We ran r²SCAN+rVV10 on a slab of Pca2_1 Hf0.5Zr0.5O2(001) in contact on both sides with the Si face of short-circuited WSi2(001) electrodes (8 cation planes thick, ordered alloy, tetragonal WSi2 strained to fit the film, abrupt single-domain model, polarization counted from cubic fluorite) (remark: this method missed its lab check; includes any change in the interface's bonding) and found that its change in the interfacial barrier EC − EF on ferroelectric switching (P away from minus toward the electrode) is -0.60 eV, its change in electron barrier height on polarisation reversal (away from the electrode minus towards it, rescaled to a thick film) is -0.51 eV and its effective electrode screening length (λ_eff) is -0.041 Å. When an isolated neutral Be–Re atom pair (lowest electronic state found, classical scattering by the repulsive part of the potential, by centre-of-mass energy) is calculated with scalar-relativistic MP2 (remark: not checked against measurements), the σm at 100 eV is 2.35 Å², the σm at 300 eV is 1.33 Å², the σm at 1000 eV is 0.624 Å² and the σm at 3000 eV is 0.276 Å². When the reaction HfCl4 → HfCl3* + Cl* on bare Cu(110) (1.08 nm² cell) is calculated with r²SCAN+rVV10 (remark: the saddle may be that of another motion), the dTS(Hf–Cl) of the bond cleaved in the reaction is 4.14 Å, the minimum possible magnitude of the transition state's imaginary frequency is 15 cm^-1 and the zero-point energy correction to the transition-state energy relative to the separated reactants is 0.00 eV. When YCo2B2 (yttrium cobalt boride) (space group I4/mmm, no. 139) is calculated with r²SCAN + spin-orbit coupling + Boltzmann transport (remark: the same calculation in r2SCAN missed its lab check), the electron-phonon resistivity at 373 K along [100] is 19.8 μΩ cm, the ρph along the c axis at 373 K is 13.0 μΩ cm and the direction-averaged phonon-limited resistivity at 373 K is 16.9 μΩ cm. We ran r²SCAN with HSE06 band edges on a Cu atom occupying an Al lattice site (Cu_Al) in MgAl2O4 spinel (with the pure elements as reservoirs) (remark: not checked against measurements) and found that its defect formation energy E^f for a mid-gap Fermi level is 6.79 eV and its thermodynamically stable charge state at EF = E_VBM + Eg/2 is -1 e. We ran r²SCAN+rVV10 on GaMe3 adsorbed on Mo(110), with half a layer of O in threefold hollows (2×1) (coverage 0.89 per nm², reacted: split into GaC2H6 (on O) and CH3 (on Mo), 1 Ga-C bond opened) (remark: not checked against measurements; other products may be lower) and found that its ΔE_ads, reactive, from the gas phase (exothermic < 0) is -1.92 eV. We ran r²SCAN + Boltzmann transport with a constant relaxation time on 1T-HfTe2 (r2SCAN structure) (remark: this method missed its lab check on Hall coefficients for a constant mean free path; without dispersion, so weakly bound layers or chains may lie too far apart; its Fermi surface is small, so slight doping could change this greatly; it has a gap, or nearly one, in some functional, so may be no metal; the lattice has imaginary phonons at 295 K in one or more functionals; the mean Hall coefficient's sign depends on the scattering that is assumed; so anisotropic that a polycrystal's value can lie far from the mean) and found that its ordinary Hall effect (OHE) coefficient in a weak a-axis magnetic field at 295 K (negative for electrons) is -99.8 ×10⁻¹⁰ m³/C, its ordinary Hall resistivity per unit field ρH/B at 295 K for weak B along c (negative for electron-like conduction) is 569 ×10⁻¹⁰ m³/C and its 295 K ordinary Hall coeff. (low field, avg. over directions, − for electrons, + for holes) is 123 ×10⁻¹⁰ m³/C. When polar orthorhombic (Pca21) HfO2 with Te on 3.12% of the cation sites (stress-free, one quasi-random Hf31TeO64 cell, lowest unconstrained path found for polarization reversal in 32 formula units) is calculated with r²SCAN+rVV10 (remark: not checked against measurements), the ΔEsw (switching barrier) is 64.9 meV per formula unit. We ran r²SCAN + Boltzmann transport with a constant relaxation time on HfOsP (hafnium osmium phosphide) (space group P-62m, no. 189) (r2SCAN structure) (remark: this method missed its lab check on Hall coefficients for a constant mean free path; a component's sign depends on the scattering that is assumed; so anisotropic that a polycrystal's value can lie far from the mean) and found that its ordinary Hall effect (OHE) coefficient in a weak a-axis magnetic field at 295 K (negative for electrons) is -0.445 ×10⁻¹⁰ m³/C, its ordinary Hall resistivity per unit field ρH/B at 295 K for weak B along c (negative for electron-like conduction) is 15.2 ×10⁻¹⁰ m³/C and its 295 K ordinary Hall coeff. (low field, avg. over directions, − for electrons, + for holes) is 4.76 ×10⁻¹⁰ m³/C. We ran r²SCAN ΔSCF on r²SCAN+rVV10 geometries on a B atom (bonded to 3 Cl, and to O of the surface) of intact adsorbed BCl3 on hydroxylated (-111) surface of monoclinic HfO2 with 2.3 terminal and 2.3 bridging OH groups per nm² (coverage 0.76 per nm²) (remark: its lab check passed, but had no case like this; a bond of the surface opens) and found that its B 1s XPS peak position on a binding-energy scale zeroed at the adsorbate-free surface's vacuum level and calibrated with one measured line is 197.87 eV. When Ga0.75Sc0.25N (wurtzite), Lu content 2.08% of cation sites (stress-free, one quasi-random Ga35Sc12LuN48 cell, uniform polarization reversal through the layered hexagonal structure) is calculated with LDA (remark: not checked against measurements), the ΔEsw (switching barrier) is 239.4 meV per formula unit, the relative energy of the reversed state (initial state = 0, dopants not redistributed) is 3.8 meV per formula unit and the Ps along c (ΔP/2) is 122.4 μC/cm². We ran PBEsol on HSE06 geometries on Mo on Si's site in diamond cubic Si (space group Fd-3m) (charge 0, spin 1, about Td symmetry, nucleus: Si with 4 Si at 2.35 to 2.36 Å, 3.89 Å from the atom with the most spin, mean of 12 alike) and found that its integrated spin magnetization in the atom's Voronoi volume is 0.018 electrons.